First-principles data

## Rh3InSnSe2 (space group R-3m, rhombohedral)
DFT-r2SCAN results
Rh 4d projected DOS at the Fermi level (states/eV per Rh atom): 0.27
In 5s projected DOS at the Fermi level (states/eV per In atom): 0.047
In 5p projected DOS at the Fermi level (states/eV per In atom): 0.099
Sn 5s projected DOS at the Fermi level (states/eV per Sn atom): 0.12
Sn 5p projected DOS at the Fermi level (states/eV per Sn atom): 0.053
Se 4p projected DOS at the Fermi level (states/eV per Se atom): 0.11

## MgZrSb (space group P4/nmm, tetragonal)
DFT-r2SCAN results
Zr 4d projected DOS at the Fermi level (states/eV per Zr atom): 0.61
Sb 5s projected DOS at the Fermi level (states/eV per Sb atom): 0.001
Sb 5p projected DOS at the Fermi level (states/eV per Sb atom): 0.041

## BaPt2Al (space group Pmmn, orthorhombic)
DFT-r2SCAN results
Ba 5d projected DOS at the Fermi level (states/eV per Ba atom): 0.30
Pt 5d projected DOS at the Fermi level (states/eV per Pt atom): 0.15
Al 3p projected DOS at the Fermi level (states/eV per Al atom): 0.43

## Co5Ni6Rh (space group Cmmm, orthorhombic)
DFT-r2SCAN results
Co 3d projected DOS at the Fermi level (states/eV per Co atom): 0.72
Ni 3d projected DOS at the Fermi level (states/eV per Ni atom): 0.47
Rh 4d projected DOS at the Fermi level (states/eV per Rh atom): 0.64

## Ca3Ni6Zn2 (space group Im-3m, cubic)
DFT-r2SCAN results
Ca 3d projected DOS at the Fermi level (states/eV per Ca atom): 0.44
Ni 3d projected DOS at the Fermi level (states/eV per Ni atom): 0.79
Zn 3d projected DOS at the Fermi level (states/eV per Zn atom): 0.025

## La2CrAl3 (space group R-3m, rhombohedral)
DFT-r2SCAN results
La 5d projected DOS at the Fermi level (states/eV per La atom): 0.68
La 4f projected DOS at the Fermi level (states/eV per La atom): 0.10
Cr 3d projected DOS at the Fermi level (states/eV per Cr atom): 0.42
Al 3p projected DOS at the Fermi level (states/eV per Al atom): 0.22

## TaNbGe2As2 (space group P4mm, tetragonal)
DFT-r2SCAN results
Ta 5d projected DOS at the Fermi level (states/eV per Ta atom): 0.49
Nb 4d projected DOS at the Fermi level (states/eV per Nb atom): 0.60
Ge 4s projected DOS at the Fermi level (states/eV per Ge atom): 0.016
Ge 4p projected DOS at the Fermi level (states/eV per Ge atom): 0.093
As 4s projected DOS at the Fermi level (states/eV per As atom): 0.012
As 4p projected DOS at the Fermi level (states/eV per As atom): 0.17

## Pd8Zn2In (space group C2/m, monoclinic)
DFT-r2SCAN results
Pd 4d projected DOS at the Fermi level (states/eV per Pd atom): 0.31
Zn 3d projected DOS at the Fermi level (states/eV per Zn atom): 0.006
In 5s projected DOS at the Fermi level (states/eV per In atom): 0.075
In 5p projected DOS at the Fermi level (states/eV per In atom): 0.32